{"compound": "Y₆C₃Se₂S", "space_group": "C2/m", "method": "DFT-PBEsol", "lowest optical phonon at the zone centre (negative if imaginary) [cm⁻¹]": 125.3}
{"compound": "InYN₂", "space_group": "I4̄2d", "method": "DFT-PBEsol", "lowest optical phonon at the zone centre (negative if imaginary) [cm⁻¹]": 125.8, "mean electronic relative permittivity": 6.883, "long-wavelength refractive index (mean over directions)": 2.623}
{"compound": "AgMgCsS₂", "space_group": "Cmme", "method": "DFT (r2SCAN)", "lowest optical phonon at the zone centre (negative if imaginary) [cm⁻¹]": 32.19, "mean electronic relative permittivity": 4.109, "long-wavelength refractive index (mean over directions)": 2.027}
{"compound": "Al5P2As3", "space_group": "I-4m2", "method": "MACE-MPA-0 (machine-learned potential)", "lowest optical phonon at the zone centre (negative if imaginary) [cm⁻¹]": 80.65}
{"compound": "Rh₂WMg", "space_group": "P4/mmm", "system": "under biaxial strain of +3% in the (100) plane", "method": "DFT (r2SCAN)", "lowest optical phonon at the zone centre (negative if imaginary) [cm⁻¹]": 120.8}
{"compound": "Cs2Na2Mg4As3P", "space_group": "I4mm", "system": "at 4 GPa", "method": "DFT (r2SCAN)", "lowest optical phonon at the zone centre (negative if imaginary) [cm⁻¹]": 62.31, "mean electronic relative permittivity": 6.286, "long-wavelength refractive index (mean over directions)": 2.507}
{"compound": "ordered Hf₀.₇₅Ti₀.₂₅P", "space_group": "P3m1", "system": "P = 5 GPa", "method": "MACE-MPA-0 (machine-learned potential)", "lowest optical phonon at the zone centre (negative if imaginary) [cm⁻¹]": 81.10}
{"compound": "Bi₂RbCsS₄", "space_group": "C2", "method": "PET-OMAD-S (machine-learned potential)", "lowest optical phonon at the zone centre (negative if imaginary) [cm⁻¹]": 36.64}
{"compound": "ordered BaGa₀.₅Al₀.₅", "space_group": "R3m", "method": "DFT (r2SCAN)", "lowest optical phonon at the zone centre (negative if imaginary) [cm⁻¹]": 53.74}
{"compound": "InHg₂AgSe₄", "space_group": "I4̄2m", "method": "DFT (r2SCAN)", "lowest optical phonon at the zone centre (negative if imaginary) [cm⁻¹]": 20.29}
{"compound": "delafossite CuYO₂", "space_group": "R3̄m", "system": "under biaxial strain of +2% in the (112̄0) plane", "method": "DFT-PBEsol", "lowest optical phonon at the zone centre (negative if imaginary) [cm⁻¹]": 122.9, "mean electronic relative permittivity": 5.015, "long-wavelength refractive index (mean over directions)": 2.239}
{"compound": "AlSiSe", "space_group": "R3̄m", "method": "rev-vdW-DF2", "lowest optical phonon at the zone centre (negative if imaginary) [cm⁻¹]": 53.63}
{"compound": "Zn₂CdMg₂S₅", "space_group": "I4̄m2", "method": "DFT (r2SCAN)", "lowest optical phonon at the zone centre (negative if imaginary) [cm⁻¹]": 48.56, "mean electronic relative permittivity": 4.698, "long-wavelength refractive index (mean over directions)": 2.167, "birefringence (extraordinary less ordinary index)": -0.019}
{"compound": "RuZr₂N₃", "space_group": "P3̄m1", "method": "DFT-PBEsol", "lowest optical phonon at the zone centre (negative if imaginary) [cm⁻¹]": 141.0}
{"compound": "CdSiPBi", "space_group": "I2₁2₁2₁", "system": "+2.4% axial strain in the [010] direction", "method": "DFT (r2SCAN)", "lowest optical phonon at the zone centre (negative if imaginary) [cm⁻¹]": 38.60}
{"compound": "Ag2SnGeBr6", "space_group": "R3", "method": "DFT (r2SCAN)", "lowest optical phonon at the zone centre (negative if imaginary) [cm⁻¹]": 25.83}